Formula, Symmetry, System, Functional, Result
RhSbF6, Fm-3m, 121Sb Mössbauer spectrum, r2SCAN meta-GGA, Sb isomer shift relative to InSb -11.22 mm/s; antimony nuclear quadrupole coupling e²Qq 0.00 mm/s
Au3KSi2, C2/m, -, r2SCAN meta-GGA, Au 5d partial density of states at the Fermi level per eV per Au atom 0.015; Si 3p partial density of states at the Fermi level per eV per Si atom 0.16
Tl3HfSb3Se8, R-3m, -, r2SCAN+rVV10, Vzz at the Tl nucleus -8.84 ×10²¹ V/m²; asymmetry parameter η of the Tl EFG tensor 0.31; Vzz at the Hf nucleus 2.42 ×10²¹ V/m²; asymmetry parameter η of the Hf EFG tensor 0.00; Hf NQCC (absolute value) 197 MHz; highest ν_NQR(Hf) 42.3 MHz
MnRhP, Pnma, -, r2SCAN meta-GGA, formation energy -0.75 eV atom⁻¹
Ag5PdY6, Cmmm, -, r2SCAN meta-GGA, elastic stiffness constant C44 32.7 GPa; elastic stiffness constant C55 32.4 GPa; elastic stiffness constant C66 26.4 GPa
SbN2H6F5, Pnma, -, r2SCAN+rVV10, formation energy -1.38 eV atom⁻¹
C12H10Br6CuN2O2, P2_1/c, -, r2SCAN+rVV10, net magnetic moment μ 0.03 μB per atom
AuAl5Te8, P-42m, -, r2SCAN+rVV10 shifted to the HSE06 gap, ordinary-ray index of refraction at a wavelength of 589 nm 3.18; nc(589 nm) 3.32
PtNb2S5, C2/m, -, r2SCAN meta-GGA, "ε″ (interband, 0.5 eV) 31; ε″ (interband, 0.75 eV) 23; ε″ (interband, 1 eV) 12; ε″ (interband, 1.25 eV) 10; ε″ (interband, 1.5 eV) 6.5; ε″ (interband, 2 eV) 6.0"
Bi3AlSr3, Cmce, -, HSE06 hybrid DFT, calculated direct gap Eg^dir 0.79 eV; calculated energy gap including spin-orbit interaction 0.19 eV; calculated smallest same-k valence-to-conduction gap with SOC 0.19 eV
ScCu4Se4, I-42m, -, r2SCAN meta-GGA, Cu 3d PDOS per atom integrated over occupied states 9.7; centre of gravity of the occupied Cu 3d states with respect to the Fermi energy -2.06 eV; Sc 3d PDOS per atom integrated over occupied states 2.0; centre of gravity of the occupied Sc 3d states with respect to the Fermi energy -2.64 eV; Se 4p PDOS per atom integrated over occupied states 4.8; centre of gravity of the occupied Se 4p states with respect to the Fermi energy -3.28 eV
RhNiTlCl6, P312, -, r2SCAN+U+rVV10 shifted to the HSE06 gap, "photon energy hν at the 1 per micron onset of direct absorption 3.27 eV; calculated excess of the optical onset over the energy gap 0.15 eV; photon energy hν at the 10 per micron onset of direct absorption 3.33 eV; direct absorption coefficient at 589 nm 0.00 per μm; ideal solar cell efficiency η (thickness L = 0.5 μm, direct absorption) 2.3 %"